Formula	System	Theory	Wiberg bond index (WBI) of the Mo–water bond
triply charged cation [Mo(H2O)6]³⁺ in water	octahedral, quartet	ωB97M-V/SMD//B3LYP-D4 with no outer waters	0.38